{"formula": "potassium metathioborate", "sg": "C2/c", "xc": "HSE06", "HSE06 bulk modulus [GPa]": 22, "HSE06 shear modulus G [GPa]": 11, "HSE06 Young's modulus [GPa]": 29}
{"formula": "La2MgZrO6", "sg": "R-3", "xc": "the RPA on formation and cohesion (on PBEsol's orbitals)", "remark": "from hcp Zr", "random-phase-approximation (RPA) formation energy [eV/atom]": -3.50}
{"formula": "BiPd3O4", "sg": "Pm-3n", "xc": "r²SCAN+rVV10", "average volume per atom [Å³/atom]": 12.6}
{"formula": "SrAl2Sn2", "sg": "P-3m1", "xc": "r2SCAN", "formation enthalpy [eV/atom]": -0.32}
{"formula": "ThI3F", "sg": "C2/m", "xc": "r²SCAN+rVV10", "formation enthalpy [eV/atom]": -2.09}
{"formula": "KAu2Bi", "sg": "P4/nmm", "xc": "r²SCAN+rVV10", "computed smallest direct gap [eV]": 1.10}
{"formula": "NaAu(CN)2", "sg": "R-3m", "xc": "r²SCANh", "computed bandgap energy [eV]": 3.14}
{"formula": "CsZnCl3", "sg": "Pm-3m", "xc": "r²SCAN+rVV10", "volumetric mass density [g/cm^3]": 4.11, "energy above the convex hull of competing phases [meV atom⁻¹]": 46, "cohesive energy [eV/atom]": 3.09}
{"formula": "BaAuIn3", "sg": "I4mm", "xc": "r2SCAN", "magnetic moment per atom [Bohr magnetons per atom]": 0.00}
{"formula": "PaRu2OsB", "sg": "P4/mmm", "xc": "r2SCAN", "magnetic moment per atom [Bohr magnetons per atom]": 0.00}
{"formula": "CrV3Se4", "sg": "P2/m", "xc": "HSE06", "computed smallest direct gap [eV]": 1.17}
{"formula": "ScF3", "sg": "Pm-3m", "xc": "r2SCAN", "formation enthalpy [eV/atom]": -4.26, "measured": "formation enthalpy -396 kcal/mol, or -4.29 eV/atom (298 K)"}
{"formula": "ScOsPdAl", "sg": "F-43m", "xc": "r2SCAN", "rigidity modulus [GPa]": 83, "elastic modulus (E) [GPa]": 215}
{"formula": "NaCr2F6", "sg": "P1", "xc": "r²SCAN+U", "formation enthalpy [eV/atom]": -2.91}
{"formula": "SnMoCl6", "sg": "P2", "xc": "r²SCAN+U+rVV10", "largest atomic magnetic moment [μ_B]": 2.06, "saturation magnetization [T]": 0.00, "energy change from FM to the most stable non-FM ordering [meV per magnetic atom]": -7.6}
{"formula": "TiNiIn2", "sg": "Cmcm", "xc": "r2SCAN", "formation enthalpy [eV/atom]": -0.15}